Simulation summary

Ti8C5 [R-3m], r2SCAN structure by LAK + Boltzmann transport with a constant relaxation time (remark: the same calculation in r2SCAN missed its lab check on Hall coefficients for a constant mean free path) => ordinary R$_{H}$ at 295 K (H ∥ a, low-field limit, negative if electron-like) 6.91 ×10⁻¹⁰ m³/C, low-field ordinary Hall coefficient R$_{H}$ at 295 K for B ∥ c 2.37 ×10⁻¹⁰ m³/C, ordinary ⟨R$_{H}$⟩ (295 K, B → 0, orientation average) 5.40 ×10⁻¹⁰ m³/C
C36 NbZn2 [P63/mmc], r2SCAN structure by r2SCAN + Boltzmann transport with a constant relaxation time (remark: this method missed its lab check on Hall coefficients for a constant mean free path; the mean Hall coefficient's sign depends on the scattering that is assumed) => ordinary R$_{H}$ at 295 K (H ∥ a, low-field limit, negative if electron-like) -0.742 ×10⁻¹⁰ m³/C, low-field ordinary Hall coefficient R$_{H}$ at 295 K for B ∥ c -6.12 ×10⁻¹⁰ m³/C, ordinary ⟨R$_{H}$⟩ (295 K, B → 0, orientation average) -2.53 ×10⁻¹⁰ m³/C
TiIrGe [Pnma], at the r2SCAN equilibrium geometry, lattice constants ordered b < a < c by HSE06 + Boltzmann transport with a constant mean free path (remark: the same calculation in r2SCAN missed its lab check) => ordinary R$_{H}$ at 295 K (H ∥ a, low-field limit, negative if electron-like) -1.34 ×10⁻¹⁰ m³/C, ordinary Hall effect (OHE) coefficient in a weak b-axis magnetic field at 295 K (negative for electrons) 1.06 ×10⁻¹⁰ m³/C, low-field ordinary Hall coefficient R$_{H}$ at 295 K for B ∥ c -0.769 ×10⁻¹⁰ m³/C, ordinary ⟨R$_{H}$⟩ (295 K, B → 0, orientation average) -0.349 ×10⁻¹⁰ m³/C
Zr2Cd [I4/mmm], r2SCAN structure by PBEsol + Boltzmann transport with a constant relaxation time (remark: the same calculation in r2SCAN missed its lab check on Hall coefficients for a constant mean free path; a component's sign depends on the scattering that is assumed) => ordinary R$_{H}$ at 295 K (H ∥ a, low-field limit, negative if electron-like) 6.32 ×10⁻¹⁰ m³/C, low-field ordinary Hall coefficient R$_{H}$ at 295 K for B ∥ c -0.742 ×10⁻¹⁰ m³/C, ordinary ⟨R$_{H}$⟩ (295 K, B → 0, orientation average) 3.97 ×10⁻¹⁰ m³/C
NbNiTe$_{5}$ [Cmcm], r2SCAN-optimized geometry with lattice parameters a < b < c by r2SCAN + Boltzmann transport with a constant relaxation time (remark: this method missed its lab check on Hall coefficients for a constant mean free path; without dispersion, so weakly bound layers or chains may lie too far apart; a component's sign depends on the scattering that is assumed; so anisotropic that a polycrystal's value can lie far from the mean) => ordinary R$_{H}$ at 295 K (H ∥ a, low-field limit, negative if electron-like) -28.8 ×10⁻¹⁰ m³/C, ordinary Hall effect (OHE) coefficient in a weak b-axis magnetic field at 295 K (negative for electrons) 4.95 ×10⁻¹⁰ m³/C, low-field ordinary Hall coefficient R$_{H}$ at 295 K for B ∥ c -2.16 ×10⁻¹⁰ m³/C, ordinary ⟨R$_{H}$⟩ (295 K, B → 0, orientation average) -8.66 ×10⁻¹⁰ m³/C
La$_{3}$Al$_{11}$ [Immm], r2SCAN-optimized geometry with lattice parameters a < b < c by r2SCAN + Boltzmann transport with a constant relaxation time (remark: this method missed its lab check on Hall coefficients for a constant mean free path; the mean Hall coefficient's sign depends on the scattering that is assumed) => ordinary R$_{H}$ at 295 K (H ∥ a, low-field limit, negative if electron-like) -2.18 ×10⁻¹⁰ m³/C, ordinary Hall effect (OHE) coefficient in a weak b-axis magnetic field at 295 K (negative for electrons) 1.50 ×10⁻¹⁰ m³/C, low-field ordinary Hall coefficient R$_{H}$ at 295 K for B ∥ c 0.920 ×10⁻¹⁰ m³/C, ordinary ⟨R$_{H}$⟩ (295 K, B → 0, orientation average) 0.080 ×10⁻¹⁰ m³/C
HfCuGa [P6$_{3}$/mmc], r2SCAN-relaxed structure by r2SCAN + Boltzmann transport with a constant mean free path (remark: this method missed its lab check; the lattice has imaginary phonons at 295 K in one or more functionals) => ordinary R$_{H}$ at 295 K (H ∥ a, low-field limit, negative if electron-like) 0.978 ×10⁻¹⁰ m³/C, low-field ordinary Hall coefficient R$_{H}$ at 295 K for B ∥ c 4.45 ×10⁻¹⁰ m³/C, ordinary ⟨R$_{H}$⟩ (295 K, B → 0, orientation average) 2.13 ×10⁻¹⁰ m³/C
BaNi$_{12}$B$_{6}$ [R$\bar{3}$m], r2SCAN-relaxed structure by PBEsol + Boltzmann transport with a constant mean free path (remark: the same calculation in r2SCAN missed its lab check; a component's sign depends on the scattering that is assumed) => ordinary R$_{H}$ at 295 K (H ∥ a, low-field limit, negative if electron-like) -1.80 ×10⁻¹⁰ m³/C, low-field ordinary Hall coefficient R$_{H}$ at 295 K for B ∥ c 0.639 ×10⁻¹⁰ m³/C, ordinary ⟨R$_{H}$⟩ (295 K, B → 0, orientation average) -0.986 ×10⁻¹⁰ m³/C